ordered GeI₁.₅Br₀.₅ (R-3m, no. 166) by r2SCAN+rVV10 with independent particles and r2SCAN+rVV10's gap => ε∞ (IPA) 7.77, spread in the absorption edge across light polarizations 0.26 eV
ordered Cd₀.₇₅Zn₀.₂₅GeO₃ (R-3, no. 148) by DFT-r2SCAN => E_f -1.66 eV per atom
strontium aluminum silicide Sr₃Al₂Si₄ (P-3m1, no. 164) by DFT-PBE => average volume per atom 24.3 Å³/atom
K3Ag3P2 (R-3m) by r2SCAN+rVV10 => magnetic moment per atom 0.00 μB per atom